Calculated properties

Task: estimate the DFT-LDA result for ordered Zr0.5Ti0.5Te2 in P2/m.
Answer: density of states within about 0.4 eV of the Fermi energy 0.478 states/eV per atom

Task: estimate the DFT (PBEsol) result for a niobium substitutional on molybdenum (Nb_Mo) (site 2 of 2) in AlMo2C in R3m (1 out of 14).
Answer: density of states within about 0.4 eV of the Fermi energy 0.564 states/eV per atom

Q: What does mBEEF give for a neutral platinum vacancy defect (Vac_Pt) (4-fold site) in Pt3MnY2Si4 in P-4m2 (supercell of 30 atoms)?
A: The density of states within about 0.4 eV of the Fermi energy is 0.395 states/eV per atom, the spin polarization near the Fermi level is -0.67 %, the total spin magnetic moment of the cell is 10.27 μB and the largest local magnetic moment (spin contribution) is 3.514 μB.

Q: What does hybrid DFT (HSE06) give for a neutral nickel vacancy defect (Vac_Ni) in Ni2NbTiSi4 in P4mm (supercell of 32 atoms)?
A: The density of states within about 0.4 eV of the Fermi energy is 0.334 states/eV per atom, the spin polarization near the Fermi level is 1.42 %, the total spin magnetic moment of the cell is 4.902 μB and the largest local magnetic moment (spin contribution) is 0.679 μB.

Q: What does optB88-vdW give for a tantalum substitutional on niobium (Ta_Nb) in Nb2Ba3S7 in I4/mmm (1 out of 4)?
A: The density of states within about 0.4 eV of the Fermi energy is 0.274 states/eV per atom.

Task: estimate the DFT-LDA result for CoRhSr2Si2 in P-4m2.
Answer: density of states within about 0.4 eV of the Fermi energy 0.572 states/eV per atom

Q: What does hybrid DFT (HSE06) give for a magnesium substitutional on titanium (Mg_Ti) in CuMoTiZr in F-43m (1 out of 8)?
A: The density of states within about 0.4 eV of the Fermi energy is 0.559 states/eV per atom.

Q: What does hybrid DFT (HSE06) give for neutral antisite tantalum on the molybdenum sublattice (Ta_Mo) in Mo2Ta in I4/mmm (supercell of 27 atoms)?
A: The density of states within about 0.4 eV of the Fermi energy is 0.421 states/eV per atom.

Q: What does DFT (r2SCAN) give for a neutral gold vacancy defect (Vac_Au) in BiAuCa in Cmc21 (supercell of 24 atoms) (remark: doubtful: the average over energy may be far from the value at the Fermi level itself, and can even change the other way)?
A: The density of states within about 0.4 eV of the Fermi energy is 0.154 states/eV per atom.

Q: What does DFT (r2SCAN) give for Zn3PbS4 in Pm-3m?
A: The density of states within about 0.4 eV of the Fermi energy is 0.143 states/eV per atom.

Task: estimate the mBEEF result for a cadmium substitutional on magnesium (Cd_Mg) (next to 3 Ir and 5 Rh) in Rh3IrMg4 in R-3m (1 out of 16).
Answer: density of states within about 0.4 eV of the Fermi energy 0.672 states/eV per atom

Task: estimate the DFT-LDA result for ordered CaCd0.25Hg0.75Ge in I-42m.
Answer: density of states within about 0.4 eV of the Fermi energy 0.316 states/eV per atom

Q: What does AM05 give for a ruthenium substitutional on rhodium (Ru_Rh) in RhMn4Ta in F-43m (1 out of 4) (remark: doubtful: the average over energy may be far from the value at the Fermi level itself, and can even change the other way)?
A: The density of states within about 0.4 eV of the Fermi energy is 1.291 states/eV per atom.

Q: What does r2SCAN+rVV10 give for an iron substitutional on cobalt (Fe_Co) (next to 6 Co, 2 Ge and 3 Si) in Co7Ge3Si in P3m1 (1 out of 21) (remark: doubtful: the cells may differ in a second way, such as a distortion that only some of them made, so their differences needn't come from the stated change)?
A: The density of states within about 0.4 eV of the Fermi energy is 0.688 states/eV per atom and the spin polarization near the Fermi level is -35.81 %.

Task: estimate the DFT (r2SCAN) result for a neutral tin vacancy defect (Vac_Sn) in SnLa2CaN in P4/mmm (supercell of 30 atoms).
Answer: density of states within about 0.4 eV of the Fermi energy 0.571 states/eV per atom

Q: What does DFT (r2SCAN) give for a vanadium substitutional on hafnium in Hf4SiP in P4/mcc (1 out of 16)?
A: The density of states within about 0.4 eV of the Fermi energy is 0.417 states/eV per atom.

Q: What does DFT (PBEsol) give for a neutral silicon vacancy defect (Vac_Si) (site 2 of 3) in ZnRu6Si5 in C2/m (supercell of 24 atoms)?
A: The density of states within about 0.4 eV of the Fermi energy is 0.590 states/eV per atom.

Task: estimate the r2SCAN+rVV10 result for a neutral platinum vacancy defect (Vac_Pt) in Al4Ni2PtRu in P4mm (supercell of 32 atoms).
Answer: density of states within about 0.4 eV of the Fermi energy 0.381 states/eV per atom

Task: estimate the HSE03 result for PdLa2Si3 in Fmmm.
Answer: density of states within about 0.4 eV of the Fermi energy 0.404 states/eV per atom

Q: What does DFT (r2SCAN) give for a neutral arsenic vacancy defect (Vac_As) in Sc8As3Te4S in R-3m (supercell of 32 atoms)?
A: The density of states within about 0.4 eV of the Fermi energy is 0.528 states/eV per atom.

Task: estimate the DFT (PBEsol) result for NbZrHfN2 in R3m.
Answer: density of states within about 0.4 eV of the Fermi energy 0.368 states/eV per atom, Voigt–Reuss–Hill shear modulus 132.7 GPa, Young's modulus (Voigt–Reuss–Hill average) 335.9 GPa, C11 427.6 GPa, C12 125.5 GPa and C13 158.6 GPa

Task: estimate the hybrid DFT (HSE06) result for a zirconium substitutional on vanadium (Zr_V) (site 1 of 2) in ordered Ta1.5Nb0.5VC3 in P4mm (1 out of 8).
Answer: density of states within about 0.4 eV of the Fermi energy 0.286 states/eV per atom

Task: estimate the HSE03 result for a neutral barium vacancy defect (Vac_Ba) in AgAu4Ba2Si3 in P-4m2 (supercell of 30 atoms).
Answer: density of states within about 0.4 eV of the Fermi energy 0.376 states/eV per atom

Task: estimate the HSE12 result for Sc2AsTe in P63/mmc.
Answer: density of states within about 0.4 eV of the Fermi energy 0.371 states/eV per atom